First-principles data

[optB88-vdW] Hf₄AlPb (I422): electronic DOS in a window of about ±0.2 eV centered on the Fermi energy = 0.631 states/eV per atom
[GGA-PBEsol] InN (indium nitride) (F-43m), ε = +2.4% along [111], all other strain components zero: strain energy = 6.522 meV/atom, uniaxial stress (tension positive) = 5.634 GPa
[HSE12] CV₂ (P-3m1): electronic DOS in a window of about ±0.2 eV centered on the Fermi energy = 0.294 states/eV per atom
[vdW-DF-cx] PdAuO2 (C2/m): electronic DOS in a window of about ±0.2 eV centered on the Fermi energy = 0.261 states/eV per atom
[GGA-PBEsol] CaMg₃SnN₄ (Cm): mean atomic volume = 13.7 Å³ per atom
[GGA-PBEsol] MoW3C4 (Cm): average bond length from W to its 5 closest atoms = 2.130 angstrom, average bond length from Mo to its 5 closest atoms = 2.138 angstrom
[PET-OMAD-S (machine-learned potential)] infinite-layer SrCuO₂ (P4/mmm), uniaxial strain ε = +0.75% along [100]: mean atomic volume = 13.0 Å³ per atom
[GGA-PBEsol] MoRuNi₂ (I4/mmm) (remark: without LO-TO splitting): top zone-centre optical mode = 238 cm^-1
[rVV10] LiScCl₄ (P2/m) (remark: doubtful): direction-averaged hole mass mh (harmonic mean) = 1.464 m₀
[SevenNet-0 (machine-learned potential)] Mg₄PdAg₂ (R-3m): mean atomic volume = 19.7 Å³ per atom
[r²SCAN] SrScTe3 (C2/m): bulk elastic modulus = 29 GPa
[PET-MAD-S 1.6 (machine-learned potential)] ordered AlP₀.₂₅As₀.₂₅Sb₀.₅ (I-4) (remark: without LO-TO splitting): top zone-centre optical mode = 385 cm^-1